DFT results

compound, symmetry, method, result
monoclinic strontium gold arsenide Sr2AuAs2, C2/m, r2SCAN+rVV10, field gradient Vzz (Au) 44.5 ×10²¹ V/m²; field gradient's asymmetry (Au) 0.25; quadrupole coupling size (Au) 589 MHz; highest NQR line (Au) 297 MHz
tetragonal potassium platinum boride KPt4B4, I4/m, DFT (r2SCAN), field gradient Vzz (Pt) -14.6 ×10²¹ V/m²; field gradient's asymmetry (Pt) 0.04
rhombohedral Sr-La-Ir compound SrLa2Ir, R-3m, DFT (r2SCAN), field gradient Vzz (Ir) -3.56 ×10²¹ V/m²; field gradient's asymmetry (Ir) 0.00; quadrupole coupling size (Ir) 70.3 MHz; highest NQR line (Ir) 35.1 MHz
orthorhombic Mg-Ir-In compound MgIrIn4, Pmma, DFT (r2SCAN), field gradient Vzz (Ir) -3.66 ×10²¹ V/m²; field gradient's asymmetry (Ir) 0.66
tetragonal Pd-Au-Sn compound Pd15AuSn4, P4/mmm, DFT (r2SCAN), field gradient Vzz (Au) 2.36 ×10²¹ V/m²; field gradient's asymmetry (Au) 0.00; quadrupole coupling size (Au) 31.2 MHz; highest NQR line (Au) 15.6 MHz
tetragonal Ni-Ru-Ir-Pt compound NiRuIrPt, P4mm, DFT (r2SCAN), field gradient Vzz (Ni) -1.08 ×10²¹ V/m²
Ba8SrPd4, C2/m, DFT (r2SCAN), field gradient Vzz (Sr) -0.64 ×10²¹ V/m²; field gradient's asymmetry (Sr) 0.49; quadrupole coupling size (Sr) 4.70 MHz; highest NQR line (Sr) 0.769 MHz
tetragonal Zr-Pt-In compound Zr12PtIn3, P4/mmm, DFT (r2SCAN), field gradient Vzz (Pt) -2.33 ×10²¹ V/m²; field gradient's asymmetry (Pt) 0.00
Sr3Hg2Sb4, C2/m, r2SCAN+rVV10, field gradient Vzz (Hg) 19.8 ×10²¹ V/m²; field gradient's asymmetry (Hg) 0.30; quadrupole coupling size (Hg) 185 MHz; highest NQR line (Hg) 93.9 MHz
tetragonal Hf-Ru-Ir compound Hf4Ru3Ir, I4/mmm, DFT (r2SCAN), field gradient Vzz (Hf) -1.81 ×10²¹ V/m²; field gradient's asymmetry (Hf) 0.42; quadrupole coupling size (Hf) 148 MHz; highest NQR line (Hf) 31.0 MHz; field gradient Vzz (Ir) -1.24 ×10²¹ V/m²; field gradient's asymmetry (Ir) 0.00
orthorhombic Ti-Pt-Zn compound Ti3Pt2Zn2, Cmmm, DFT (r2SCAN), field gradient Vzz (Pt) -9.48 ×10²¹ V/m²; field gradient's asymmetry (Pt) 0.72
Zr2IrAl3, P63/mmc, DFT (r2SCAN), field gradient Vzz (Ir) 8.36 ×10²¹ V/m²; field gradient's asymmetry (Ir) 0.00
Sc6IrTe2, P-62m, DFT (r2SCAN), field gradient Vzz (Ir) 29.6 ×10²¹ V/m²; field gradient's asymmetry (Ir) 0.00; quadrupole coupling size (Ir) 583 MHz; highest NQR line (Ir) 292 MHz
Sr3MgGa3, Cmcm, DFT (r2SCAN), field gradient Vzz (Mg) 1.83 ×10²¹ V/m²; field gradient's asymmetry (Mg) 0.03; quadrupole coupling size (Mg) 8.78 MHz; highest NQR line (Mg) 2.63 MHz
Na3AuTe2, R-3c, r2SCAN+rVV10, field gradient Vzz (Au) -50.6 ×10²¹ V/m²; field gradient's asymmetry (Au) 0.00
orthorhombic yttrium platinum silicide YPt2Si, Pnma, DFT (r2SCAN), field gradient Vzz (Pt) -17.2 ×10²¹ V/m²; field gradient's asymmetry (Pt) 0.41; field gradient's asymmetry (Si) 0.33
orthorhombic strontium yttrium gold silicide SrYAuSi3, Fmmm, DFT (r2SCAN), field gradient Vzz (Au) 26.2 ×10²¹ V/m²; field gradient's asymmetry (Au) 0.14; quadrupole coupling size (Au) 347 MHz; highest NQR line (Au) 174 MHz
orthorhombic calcium yttrium silicide CaYSi2, Cmcm, DFT (r2SCAN), field gradient Vzz (Ca) -0.86 ×10²¹ V/m²; field gradient's asymmetry (Ca) 0.60; quadrupole coupling size (Ca) 0.850 MHz; highest NQR line (Ca) 0.175 MHz; field gradient Vzz (Y) 4.96 ×10²¹ V/m²; field gradient's asymmetry (Y) 0.99
tetragonal Mg-Rh-Pt compound Mg6Rh2Pt, P4_2/mnm, DFT (r2SCAN), field gradient Vzz (Pt) 6.53 ×10²¹ V/m²; field gradient's asymmetry (Pt) 0.34
orthorhombic Ca-Cu-Au compound Ca2CuAu, Amm2, DFT (r2SCAN), field gradient Vzz (Au) 15.7 ×10²¹ V/m²; field gradient's asymmetry (Au) 0.71
SrAg2Au4, I4/mmm, DFT (r2SCAN), field gradient Vzz (Au) -14.3 ×10²¹ V/m²; field gradient's asymmetry (Au) 0.97; quadrupole coupling size (Au) 189 MHz; highest NQR line (Au) 108 MHz
orthorhombic yttrium gold silicide Y2Au2Si3, Cmcm, DFT (r2SCAN), field gradient Vzz (Au) -10.3 ×10²¹ V/m²; field gradient's asymmetry (Au) 0.11; quadrupole coupling size (Au) 137 MHz; highest NQR line (Au) 68.4 MHz
tetragonal Y-Au-Bi compound Y2Au2Bi, P4/mbm, r2SCAN+rVV10, field gradient Vzz (Au) 11.3 ×10²¹ V/m²; field gradient's asymmetry (Au) 0.70; quadrupole coupling size (Au) 150 MHz; highest NQR line (Au) 80.8 MHz
monoclinic nickel platinum silicide Ni8Pt2Si, C2/m, DFT (r2SCAN), field gradient Vzz (Pt) -4.19 ×10²¹ V/m²; field gradient's asymmetry (Pt) 0.97